DFT results

1. tetragonal Ba$_2$Pb$_2$Zr$_3$NbO$_{12}$ (I4mm): RPBE (remark: doubtful: it includes the strain energy of another functional's geometry) energy of mixing from BaPbNb2O6 and BaPbZr2O6 in the P4/mmm structure 15.85 meV/atom